Computed values

Cs2ZnOs(CN)6 [Fm-3m, No. 225] by r2SCAN => energy above hull (E_hull) 0.0 meV/atom, atomisation energy per atom 5.60 eV atom⁻¹, crystallographic density D_x 3.76 g cm⁻³, heat of formation with spin-orbit effects included -0.258 eV atom⁻¹
Ti2Ta2Mo [C2/m, No. 12] by r2SCAN => absorptive part of the interband relative permittivity at 3 eV 18, absorptive part of the interband relative permittivity at 5 eV 14
ZrNb2Al [P4/mmm] by r2SCAN => intraband plasma frequency 4.45 eV, rms electron group velocity at E_F 3.79 ×10⁵ m/s, product of resistivity and mean free path 10.6 ×10⁻¹⁶ Ω m², ħω_p,min 3.82 eV, maximum Drude plasma frequency 4.73 eV, product of resistivity and electron mean free path along the most favourable axis 9.97 ×10⁻¹⁶ Ω m²
FrLiS [P4/nmm, No. 129] by HSE06 => calculated energy band gap 3.2 eV
Fr2NaAcCl6 [Fm-3m] by r2SCAN+rVV10 shifted to the HSE06 gap => refractive index in the long-wavelength limit 1.67, high-frequency dielectric constant 2.80, RI at 589 nm 1.70, V-number 46, photon energy at which the direct absorption coefficient reaches 1 μm⁻¹ 6.47 eV, calculated absorption onset relative to the band gap 0.22 eV
CdCo(AsO4)(OH) [Pnma, No. 62] by r2SCAN+U => cell volume per atom 11 Å^3/atom
La2PtTe [P63/mmc] by r2SCAN+rVV10 => reflectance trough wavelength 560 nm, dip reflectivity R_dip 23 %
Zr2TiNb [P4/mmm] by r2SCAN => magnetization M 0.0 Bohr magnetons per atom
Ba3Ni7B2 [R-3m] by r2SCAN => enthalpy of formation 0.0 eV atom⁻¹
C17H11Cl2CuHgN5 [P-1, No. 2] by r2SCAN+rVV10 => average Bader volume of Cu 10.7 Å³, average Bader volume of Hg 23.5 Å³, average Bader volume of C 10.6 Å³, average Bader volume of N 16.6 Å³, average Bader volume of H 6.2 Å³, average Bader volume of Cl 32.7 Å³
SrCuAuGe2 [I-4m2, No. 119] by r2SCAN => size of the Cu NMR quadrupolar coupling C_Q 1.18 MHz, highest-frequency Cu NQR line 0.592 MHz, main component V_zz of the EFG tensor at Ge 5.31 ×10²¹ V/m², germanium electric field gradient (EFG) asymmetry parameter 0.70, size of the Ge NMR quadrupolar coupling C_Q 25.2 MHz, highest-frequency Ge NQR line 4.02 MHz
Zr5SnSb2 [I4/mcm] by r2SCAN => CIE 1976 lightness 73, CIELAB a* (+ red, − green) 1, CIELAB b* 4, chroma C* 4